## rhombohedral LaAlO3 in R-3c, Ca on La's site next to interstitial H
HSE06 results
metastable transition level above valence band (-1/-2): 3.51 eV
metastable transition level below conduction band (-1/-2): 1.96 eV

## La3IrGa3Si2 in P-62m
r²SCAN results
quadrupole coupling size (Ir): 74.8 MHz
highest NQR line (Ir): 37.4 MHz

## K2AgF5 in C2/c
r²SCAN results
energy above hull: 24 meV/atom

## Mg5AuGa2 in Pbam
r²SCAN results
field gradient Vzz (Au): 7.59 ×10²¹ V/m²
field gradient's asymmetry (Au): 0.83
quadrupole coupling size (Au): 100 MHz
highest NQR line (Au): 55.7 MHz

## vertical molybdenum trioxide/magnesium thioaluminate heterostructure of monolayers
r²SCAN+rVV10 results
remark: unreliable, as it has next to no gap
spacing: 2.919 Å

## MnPdPt4As in P4/mmm
r²SCAN + SOC results
orbital moments (spins along a, Pt): 0.001 μB
orbital moments (spins along a, As): -0.004 μB

## BaIr(PO4)2 in C2/m
r²SCAN results
calculated band gap with spin-orbit coupling: 0.43 eV

## BaCoO6Os in P312
r²SCAN+U results
rms displacement at 298 K (Ba, c): 0.082 Å
rms displacement at 298 K (Ba, perpendicular to c): 0.108 Å
rms displacement at 298 K (Co, c): 0.086 Å
rms displacement at 298 K (Co, perpendicular to c): 0.068 Å
rms displacement at 298 K (Os, c): 0.083 Å
rms displacement at 298 K (Os, perpendicular to c): 0.066 Å

## Ca2MgO3 in P-3m1, Eu incorporated on the Ca sublattice, growth conditions giving the lowest defect formation energy
r²SCAN with HSE06 band edges results
formation energy with Fermi level at valence band top (charge 0): 0.69 eV

## As2Ca6Ni in P-62m
r²SCAN+rVV10 results
resistivity times mean free path along worst axis: 573 ×10⁻¹⁶ Ω m²

## TiAu2 in I4/mmm
r²SCAN0 results
energy of formation: -0.5 eV/atom

## ordered Hf0.875Zr0.125O2 in P1, Nb incorporated on the Hf sublattice, crystallographic site 1a located at 0.02, 0.02, 0.5
r²SCAN with HSE06 band edges results
classical barrier to nonradiative capture (hole capture at charge 0): 2.54 eV

## HgO4Pu in P21/c
r²SCAN+U results
field gradient Vzz (Hg): -61.5 ×10²¹ V/m²
field gradient's asymmetry (Hg): 0.44
quadrupole coupling size (Hg): 575 MHz
highest NQR line (Hg): 297 MHz

## Rb2Se3Tl2 in C2/m
r²SCAN+rVV10 shifted to the HSE06 gap results
refractive index at 589 nm: 1.90

## Cu3PSe4 in I-42m, Cr on Cu's site, site 4d at 0 0.5 0.25
HSE06 results
transition level above valence band (+1/0): 0.49 eV
transition level below conduction band (+1/0): 0.46 eV

## AuCu2Sn4 in R-3m
r²SCAN results
quadrupole coupling size (Au): 149 MHz
highest NQR line (Au): 74.4 MHz

## InSeY3 in Pnma
r²SCAN+rVV10 results
net moment: 0.0 μB/atom

## ordered Cd0.75Zn0.25S in P-43m, Cd self-interstitial, growth conditions giving the lowest defect formation energy
r²SCAN with HSE06 band edges results
remark: further charges may be stable
formation energy with Fermi level at valence band top (charge +2): -1.74 eV
formation energy with Fermi level at valence band top (charge +1): 0.47 eV

## Ni3Pt in I4/mmm
r²SCAN results
field gradient Vzz (Pt): 0.04 ×10²¹ V/m²
field gradient's asymmetry (Pt): 0.00

## Mn3C2 in R-3c
r²SCAN + SOC results
orbital moments (spins along c, Mn): 0.018 μB
orbital moments (spins along a, Mn): 0.016 μB

## C2H6KN4O4P in Fdd2
r²SCAN+rVV10 results
rms displacement at 298 K (N, a): 0.136 Å
rms displacement at 298 K (N, b): 0.111 Å
rms displacement at 298 K (N, c): 0.156 Å
rms displacement at 298 K (H, a): 0.178 Å
rms displacement at 298 K (H, b): 0.153 Å
rms displacement at 298 K (H, c): 0.200 Å

## Ba2NdO6Sb in R-3, La incorporated on the Ba sublattice, growth conditions giving the lowest defect formation energy
r²SCAN with HSE06 band edges results
formation energy with Fermi level at valence band top (charge +1): -2.25 eV
formation energy with Fermi level at valence band top (charge -1): 6.57 eV

## gallium nitride (110) [F-43m] on a carbon(110) [Fd-3m] substrate
r²SCAN+rVV10 results
work of separation: 2.73 J/m²
interface dipole: -1.02 eV

## As2Ce2O2OsRh in P-4m2
r²SCAN results
sizes of spin moments (with spin-orbit coupling, Ce): 0.81 μB
net spin moment (with spin-orbit coupling): 1.77 μB per formula unit